First-principles data

Formula  Space group  System  Theory  Remark  Result
CaScIrO6  P-31c  (0001) surface, ending in half a plane of Ca over 3 O  r2SCAN  -  work function φ 6.7 eV
AgAlO2  Pna21  (010) surface, ending in O over AgAl, from the bulk band edges  HSE06  -  ionization potential (IP) 7.2 eV
ScOCl  #59  substitutional N impurity at the O site  DD-RSH-CAM  further charges may be stable  (3+/2+) defect level above the top of the valence band 0.92 eV; (3+/2+) defect level below the bottom of the conduction band 6.93 eV; (2+/0) defect level above the top of the valence band 2.22 eV; (2+/0) defect level below the bottom of the conduction band 5.63 eV; (0/-) defect level above the top of the valence band 3.09 eV; (0/-) defect level below the bottom of the conduction band 4.75 eV
Cd3SeS2  #43  Se-on-Cd antisite defect, Wyckoff site 16b, x = 0.01, y = 0.08, z = 0.5  r2SCAN+rVV10 with HSE06 band edges  -  (2+/+) defect level above the top of the valence band 0.33 eV; (2+/+) defect level below the bottom of the conduction band 1.56 eV; (+/0) defect level above the top of the valence band 0.64 eV; (+/0) defect level below the bottom of the conduction band 1.25 eV; (0/-) defect level above the top of the valence band 1.75 eV; (0/-) defect level below the bottom of the conduction band 0.14 eV
Ca3Ni8Cu  R-3m  Ni migration by the vacancy mechanism, path: the easiest  r2SCAN on a learned potential's paths  -  migration energy 1.00 eV
Sc6VO12 (14-50) surface  #148  outermost layer 2 O, subsurface Sc6VO8  r2SCAN  -  surface energy per unit area 1.0 J/m²
HfZrCN (10-11) surface  #160  outermost layer a half layer of Zr, subsurface N and, on the other side, outermost layer a half layer of Zr, subsurface C  r2SCAN  -  surface energy averaged over both terminations 2.81 J/m²; mean tensile surface stress τ (in-plane average) 0.6 N/m
kyanite (Al2SiO5)  P-1  interstitial O, in the growth that favours it most  r2SCAN with HSE06 band edges  -  formation energy in the +2 charge state with the Fermi level at the valence band maximum 2.50 eV; formation energy in the +1 charge state with the Fermi level at the valence band maximum 2.76 eV; formation energy in the 0 charge state with the Fermi level at the valence band maximum 4.09 eV; formation energy in the -1 charge state with the Fermi level at the valence band maximum 8.17 eV; formation energy in the -2 charge state with the Fermi level at the valence band maximum 11.88 eV
ZrxTa1−xC (x = 0.5)  #225  disordered solid solution  r2SCAN  -  heat of formation -0.9 eV/atom
beta-RuP4  #2  substitutional S impurity at the P site, most favourable growth environment for this defect, position 2i, (x, y, z) = (0.27, 0.43, 0.45)  r2SCAN with HSE06 band edges  further charges may be stable  defect formation energy E^f for a mid-gap Fermi level 0.65 eV
HfO2  #29  pair made of a substitutional Sr impurity at the Hf site and a substitutional Sr impurity at the Hf site  HSE06  -  metastable (+/0) defect level above the top of the valence band 0.62 eV; metastable (+/0) defect level below the bottom of the conduction band 5.46 eV; metastable (2-/3-) defect level above the top of the valence band 1.95 eV; metastable (2-/3-) defect level below the bottom of the conduction band 4.14 eV; metastable (3-/4-) defect level above the top of the valence band 1.58 eV; metastable (3-/4-) defect level below the bottom of the conduction band 4.50 eV
Ba2Si3O8 (100) surface  #14  outermost layer O, subsurface Ba, from the bulk band edges  HSE06  -  EA 0.9 eV
Zr5AgSn3 (0001) surface  #193  outermost layer a half layer of Zr2Ag, subsurface Zr3Sn3  r2SCAN  -  work function φ 3.4 eV
Pr3Pd6Sb5  #59  neutral vacancy on the Pr sublattice, Wyckoff 2a, (x, y, z) = (0.25, 0.25, 0.24), Pr-rich chemical potentials  r2SCAN  -  defect formation energy (no ionic relaxation) 4.26 eV; net magnetic moment change without the 4f contribution 0.0 Bohr magnetons
Nb2VO6 (100) surface  #136  outermost layer 3 O, subsurface Nb2V, from the bulk band edges  HSE06  -  ionization potential (IP) 6.1 eV
Tb6Er2YSc3  #12  neutral vacancy on the Er sublattice, in the erbium-rich limit  r2SCAN  Another defect let the crystal relax to a form that is 16 meV per atom lower, so the crystal is unstable at 0 K, and these numbers are for the undistorted form  defect formation energy (no ionic relaxation) 1.70 eV; net magnetic moment change without the 4f contribution -0.8 Bohr magnetons